Calculated properties

[DFT-HSE06] Br3 Fr2 I2 Li3 (C2/m): formation energy = -1.68 eV per atom
[DFT-r2SCAN] CaSn2Se3 (Immm) (remark: doubtful): average ε∞ = 15.80, static refractive index n(0) averaged over directions = 3.975
[HISS+SOC] Cu2 Ga1 Zr1 (Fm-3m), uniaxial strain ∥ [111]: -2.25%: V/N = 14.7 Å³/atom
[mBEEF] At2 Ca2 Cl1 F1 (P-4m2) (remark: doubtful: it includes the strain energy of another functional's geometry): E_mix (ref. CaFAt and CaClAt, both P4/nmm) = 87.27 meV atom⁻¹